DFT results

| Formula | Space group | System | Functional | Remark | Result |
|---|---|---|---|---|---|
| bare monoclinic HfO2(-111) | - | surface Hf atom (bonded to 6 O, and to F of the adsorbate; 1.3 Å below the adsorbate-free surface's top heavy atom) beside reacted SiMe3F (split into C3H9Si (on O) and F (on Hf)), coverage 0.76 per nm² | r2SCAN on r2SCAN+rVV10 geometries | other products may be lower | Bader charge on Hf in the ground state 2.67 e; Bader charge of Hf with the core hole (hole charge included) 2.82 e |
| amorphous indium zinc oxide with an atomic In:Zn ratio of 1:2 | - | Zn atom (bonded to 4 O; to 5 O without the defect; 3.26 Å from the defect) at an O vacancy (charge +2; the missing O was bonded to 2 In and 2 Zn; nearest metals In at 2.4 Å, In at 2.4 Å, Zn at 2.5 Å, Zn at 2.5 Å and Zn at 2.8 Å) | r²SCAN | such values missed their lab check; a learned potential made the glass; includes a lasting rearrangement of the glass | C_Q (e²qQ/h) of ⁶⁷Zn 14.3 MHz; asymmetry parameter of the nuclear quadrupole interaction 0.49 |
| monoclinic Hf₀.₅Zr₀.₅O₂ (P21/c) alloyed with La and Mo at 12.5% and 6.25% of the metal sites, respectively | - | cell and ions relaxed to zero stress, single Hf₁₃Zr₁₃La₄Mo₂O₆₄ SQS cell | r2SCAN+rVV10 | the monoclinic phase is strongly distorted | orientationally averaged static dielectric constant, clamped cell 33.8; ε_min^S (static, smallest principal value) 19.2; intermediate principal value of the clamped static dielectric tensor 33.1; maximum principal value of the clamped static dielectric tensor (constant strain) 49.1 |
| tetragonal copper dialuminide | #140 | pair of substitutional manganese (replacing copper) and interstitial carbon atoms, θ phase, 96-atom host supercell | PBEsol on rescaled r2SCAN geometries | not checked against measurements; the functionals find different magnetic states | binding energy Eb in the most energetically favorable arrangement identified (positive values indicate attraction) 0.460 eV |
| cubic carbon | #227 | interstitial hydrogen paired with a substitutional nitrogen dopant (Hᵢ–N_C), net spin moment: 1 μB for charge +1, 0 μB for charge 0 | HISS | - | configuration coordinate displacement ΔQ for the +1/0 transition 0.64 amu^½ Å; maximum displacement of any atom between the q = +1 and q = 0 geometries 0.13 Å |
| a free-standing (010) film of 10 cation layers cut from θ (C2/m) Al2O3 | - | indexed on a 11.8 × 2.9 × 5.6 Å cell, with 6 H2O taken up on each face per 64 Å² cell | r2SCAN+rVV10 | not checked against measurements | relative change in interlayer spacing from the bulk value for cation layers 1 and 2 (layer 1 at the surface, mean of the two faces) 1.4 %; relative change in interlayer spacing from the bulk value for cation layers 2 and 3 (layer 1 at the surface, mean of the two faces) -0.8 %; relative change in interlayer spacing from the bulk value for cation layers 3 and 4 (layer 1 at the surface, mean of the two faces) 0.7 %; relative change in interlayer spacing from the bulk value for cation layers 4 and 5 (layer 1 at the surface, mean of the two faces) -0.6 %; relative change in interlayer spacing from the bulk value for cation layers 5 and 6 (layer 1 at the surface, mean of the two faces) 0.5 % |
| amorphous In-Ga oxide (In:Ga = 2:1) | - | O atom (bonded to 3 In; 3.15 Å from the defect) at an O vacancy holding two H (charge 0; as two H on metals; the missing O was bonded to 4 In; nearest metals In at 2.2 Å, In at 2.2 Å, In at 2.3 Å, In at 2.4 Å and Ga at 3.7 Å) | LAK on r2SCAN geometries | such values missed their lab check; a learned potential made the glass | ¹⁷O NMR quadrupolar coupling parameter C_Q 5.25 MHz |
| AbC CaB-stacked ZrSSe on SnS₂, with ZrSSe ordered Se-Zr-S from the bottom | - | stacking order: bottom → top, anions: uppercase, in-plane lattices: strained to match | rev-vdW-DF2 | not checked against measurements | change in electrostatic potential from the bottom vacuum to the top vacuum -77.1 mV |
| hexagonal palladium silicide | #189 | Fe₂P-type crystal, [0001] tensile test, cell otherwise free to relax | r²SCAN | - | minimum phonon frequency over q-points commensurate with a small supercell at a tensile strain of 10% (excluding acoustic modes at Γ, imaginary given as negative) 1.00 THz |
| decomposition of chemisorbed or physisorbed CH₃CH(CH₃)NH to surface-bound CH₃CH(CH₃)N and H on Co/Si-terminated CoSi₂(110) | - | - | harmonic transition-state theory on r2SCAN+rVV10//rev-vdW-DF2 | the same calculation in rev-vdW-DF2 missed its lab check on barriers | log₁₀ of the forward rate constant kf (s⁻¹) at 200 °C 2.6; log₁₀ of the forward rate constant kf (s⁻¹) at 300 °C 4.4; log₁₀ of the forward rate constant kf (s⁻¹) at 400 °C 5.8; log10 of the reverse rate constant in s⁻¹ at 300 °C, per site at unit coverages 3.5 |
| β-gallium oxide | - | interstitial lithium paired with substitutional beryllium on the gallium site (Liᵢ–Be_Ga), charge +1, spin 1/2, on the Ga site with 4 O at a mean 1.84 Å, about Cs symmetry, nucleus: Ga with 6 O at 1.91 to 2.08 Å, 2.08 Å from the atom with the most spin, mean of 2 alike | r2SCAN on HSE06 geometries | - | ⁶⁹Ga nuclear quadrupole coupling eQV_zz/h -10.1 MHz; N↑ − N↓ in the atom's Voronoi cell -0.006 electrons |
| reaction RuCp2* + O* → Ru(cyclo[CCHCHCHCH])(Cp)* + OH* on Ru(10-11) | - | - | harmonic transition-state theory on RPBE//rev-vdW-DF2 | an adsorbate's ring lies on the surface, and has nearly left its metal | log10 of the reverse rate constant in s⁻¹ at 300 °C, per site at unit coverages -11.4 |